Computed values

B3LYP-D4/C-PCM with no outer waters gives aqueous [WF6(OH)]⁻ (capped octahedral, singlet) a shortest tungsten–fluorine bond length of 1.914 Å, a longest W–F bond length of 1.943 Å and a d(W–OH) of 1.885 Å.